Calculated properties

Formula	Symmetry	System	Theory	Remark	Result
L12 trinickel silicide	-	-	HSE03	-	DOS within ~0.2 eV of E_F 0.391 states/eV per atom; mean magnitude of the group velocity on the Fermi surface 1.903 10⁵ m/s
Ba2Au2Zn	Immm	-	DFT (PBEsol)	-	DOS within ~0.2 eV of E_F 0.505 states/eV per atom; shear modulus (VRH average) 14.54 GPa; Young's modulus E in the Hill approximation 38.89 GPa; polarization-averaged intraband plasma energy 3.345 eV; mean ρ_0 × λ over crystal directions 24.32 10⁻¹⁶ Ω m²; Poisson's ratio (Voigt–Reuss–Hill average) 0.337
NbPtSi	P4/nmm	-	r2SCAN meta-GGA	-	DOS within ~0.2 eV of E_F 0.476 states/eV per atom; polarization-averaged intraband plasma energy 4.216 eV; ω_p (basal plane) 3.543 eV; Drude plasma energy ħω_p along the c axis 5.312 eV; mean ρ_0 × λ over crystal directions 15.09 10⁻¹⁶ Ω m²; (ρλ)_ab 20.24 10⁻¹⁶ Ω m²
tetragonal Ru1 Ta3 W2	P4/mmm	-	DFT (PBEsol)	-	DOS within ~0.2 eV of E_F 0.552 states/eV per atom; shear modulus (VRH average) 99.97 GPa; Young's modulus E in the Hill approximation 266.9 GPa; elastic stiffness coefficient c11 410.7 GPa; elastic stiffness coefficient c12 213.7 GPa; elastic stiffness coefficient c13 181.9 GPa
cubic Cu4 Pd1 Zr1	F-43m	-	r2SCAN meta-GGA	-	DOS within ~0.2 eV of E_F 0.402 states/eV per atom
NbPd4	I4/m	-1.5% biaxial strain in the (001) plane	r2SCAN meta-GGA	-	DOS within ~0.2 eV of E_F 0.734 states/eV per atom; ΔE vs. the undeformed cell 4.379 meV per atom; average of the two in-plane principal stresses (tension taken as positive) -3.097 GPa
tetragonal Ga3 Mg1	P4/mmm	-	r2SCAN meta-GGA	-	DOS within ~0.2 eV of E_F 0.325 states/eV per atom; mean magnitude of the group velocity on the Fermi surface 13.21 10⁵ m/s
MgZr4Zn	P4/mmm	-	HSE06 hybrid DFT	-	DOS within ~0.2 eV of E_F 0.679 states/eV per atom
PtGe2	Fm-3m	-	HSE12s	-	DOS within ~0.2 eV of E_F 0.332 states/eV per atom; mean magnitude of the group velocity on the Fermi surface 8.575 10⁵ m/s; shear modulus (VRH average) 17.45 GPa; Young's modulus E in the Hill approximation 50.15 GPa; elastic stiffness coefficient c11 159.4 GPa; elastic stiffness coefficient c12 120.0 GPa
orthorhombic Cu1 Mo1 Rh2	Pmmm	-	DFT (PBEsol)	-	DOS within ~0.2 eV of E_F 0.630 states/eV per atom; mean magnitude of the group velocity on the Fermi surface 5.152 10⁵ m/s; shear modulus (VRH average) 121.0 GPa; Young's modulus E in the Hill approximation 315.0 GPa; polarization-averaged intraband plasma energy 6.234 eV; mean ρ_0 × λ over crystal directions 7.565 10⁻¹⁶ Ω m²
tetragonal As1 Ga1 In1 Sb1	P4mm	+1.5% (001) biaxial strain	r2SCAN+SOC	-	DOS within ~0.2 eV of E_F 0.348 states/eV per atom; mean magnitude of the group velocity on the Fermi surface 8.221 10⁵ m/s; ΔE vs. the undeformed cell 3.572 meV per atom; average of the two in-plane principal stresses (tension taken as positive) 1.473 GPa
Hf2CN	Pmma	on the lattice of Nb2CN	r2SCAN+SOC	-	DOS within ~0.2 eV of E_F 0.248 states/eV per atom
hexagonal Ag1 Cu2 Sn2	P-6m2	-	MS0	-	DOS within ~0.2 eV of E_F 0.357 states/eV per atom
trigonal C2 Ge1 Sn5	P3m1	-	r2SCAN meta-GGA	-	DOS within ~0.2 eV of E_F 0.344 states/eV per atom
CsCl-type TiCu	-	-	r2SCAN meta-GGA	doubtful: a missing or small moment may come from starting with too little spin, or none	DOS within ~0.2 eV of E_F 1.884 states/eV per atom; mean magnitude of the group velocity on the Fermi surface 1.985 10⁵ m/s
ZrIr2SSe5	Cm	at 4.5 GPa	optB86b-vdW	-	DOS within ~0.2 eV of E_F 0.463 states/eV per atom
hexagonal B6 Hf1 Ta2	P6/mmm	-	HSE06 hybrid DFT	-	DOS within ~0.2 eV of E_F 0.224 states/eV per atom
ScNi2B2	C2/c	on the lattice of YNi2B2	r2SCAN meta-GGA	-	DOS within ~0.2 eV of E_F 0.471 states/eV per atom
hexagonal In1 Pd1 Ti1	P63/mmc	-	SCAN+rVV10	-	DOS within ~0.2 eV of E_F 0.657 states/eV per atom
Ti3Mo5	P-4m2	-	r2SCAN+SOC	-	DOS within ~0.2 eV of E_F 1.136 states/eV per atom
NiAuSn	I4/mmm	-	LDA (VWN)	-	DOS within ~0.2 eV of E_F 0.668 states/eV per atom
tetragonal Cd1 Ga1 Ir2	P4/mmm	-	r2SCAN+SOC	-	DOS within ~0.2 eV of E_F 0.304 states/eV per atom
monoclinic Au2 Bi1 Ge2 Sb1	Pm	uniaxial strain ε = +0.5% along [001]	r2SCAN meta-GGA	-	DOS within ~0.2 eV of E_F 0.433 states/eV per atom
Sc6Al2CN	Fm-3m	+2.4% uniaxial strain along [111], other dimensions held	WC	-	DOS within ~0.2 eV of E_F 0.348 states/eV per atom